Formula, System, Functional, Remark, Result
bare Rh(111), "surface Rh atom (bonded to 9 Rh, and to N of the adsorbate; 0.1 Å above the adsorbate-free surface's top heavy atom; one of 2 alike) beside the adsorbed product of the step NH2* → NH* + H* (earlier: NH2 is adsorbed alone), coverage 1.01 per nm²", r²SCAN+rVV10, the product may have lower forms, Rh-Rh bond length (min) 2.65 angstrom; max. Rh-Rh bond distance 2.74 angstrom; distance from surface Rh to the bonded N atom of the adsorbate 1.97 angstrom
amorphous gallium zinc oxide with an atomic Ga:Zn ratio of 1:1, "O atom (bonded to 2 Ga and 1 Zn; 3.42 Å from the defect) at an O vacancy (charge +2; the missing O was bonded to 2 Ga and 1 Zn; nearest metals Ga at 3.0 Å, Zn at 3.0 Å, Ga at 3.0 Å, Ga at 3.0 Å and Ga at 3.7 Å)", r²SCAN, such values missed their lab check; a learned potential made the glass; includes a lasting rearrangement of the glass, ¹⁷O quadrupolar coupling constant C_Q 6.57 MHz; asymmetry parameter η of the electric field gradient tensor 0.38
Si transfer from adsorbed SiCH3 to the Co/Si-terminated CoSi2(110) surface to give CH3* and Si*, -, rev-vdW-DF2, not checked against measurements, energy of reaction with all species adsorbed separately 0.65 eV
Langmuir–Hinshelwood step Ni(tmeda)Cl2* + Al(CH3)3* → Ni(tmeda)Cl* + Al(CH3)3Cl* on Al-terminated NiAl(100), tmeda: tetramethylethylenediamine, harmonic transition-state theory on RPBE//rev-vdW-DF2, "the barrier may be far too high, as the path may not begin at the reactant's lowest pose; only an estimate, as no saddle converged", "log10 of the forward rate constant in s⁻¹ at 200 °C, per site at unit coverages 7.7; log10 of the forward rate constant in s⁻¹ at 300 °C, per site at unit coverages 8.6; log10 of the forward rate constant in s⁻¹ at 400 °C, per site at unit coverages 9.3"